Calculated properties

r²SCAN+SOC run on Cu2GaAlSe4 (space group I-4) (remark: The undoped crystal's own electrons and holes change the coefficient by 10 μV/K or more up to 10¹⁸ per cm³ at 900 K, and the second set's often at heavier doping and lower temperature too. Those values hang on the gap, and on giving electrons and holes the same relaxation time. r2SCAN usually makes a gap too narrow. HSE06 gives these bands a gap of 1.73 eV) finished: intrinsic thermopower at 600 K with a scattering rate proportional to the density of states = -802 uV/K, intrinsic thermopower at 900 K with a scattering rate proportional to the density of states = -519 uV/K
r²SCAN+SOC run on hexagonal Sr₂(NO₃)(OH)₃ (space group No. 189), hole carriers (remark: The holes are so heavy that they may hop rather than move in bands, which the calculation assumes) finished: peak thermoelectric power factor per relaxation time at 300 K = 15 ×10¹⁰ W/(m K² s), peak thermoelectric power factor per relaxation time at 600 K = 26 ×10¹⁰ W/(m K² s), peak thermoelectric power factor per relaxation time at 900 K = 31 ×10¹⁰ W/(m K² s)
r²SCAN+U run on spinel ZnCo₂O₄, at T = 600 K finished: median mean free path of heat-carrying phonons = 80 nm, v_median of heat-carrying phonons = 3.8 km/s, median lifetime of heat-carrying phonons = 17 ps
r²SCAN+SOC run on orthorhombic CuInSnS₄ (space group No. 74), hole carriers (remark: The undoped crystal's own electrons and holes change the coefficient by 10 μV/K or more up to 10¹⁸ per cm³ at 600 K and up to 10¹⁹ at 900 K, and the second set's often at heavier doping and lower temperature too. Those values, of which some even have their sign reversed, hang on the gap, and on giving electrons and holes the same relaxation time. r2SCAN usually makes a gap too narrow. HSE06 gives these bands a gap of 1.32 eV) finished: thermopower S with 1e+18 carriers/cm³ at 600 K = 572 uV/K, thermopower S with 1e+19 carriers/cm³ at 600 K = 580 uV/K, thermopower S with 1e+20 carriers/cm³ at 600 K = 385 uV/K, thermopower S with 1e+21 carriers/cm³ at 600 K = 186 uV/K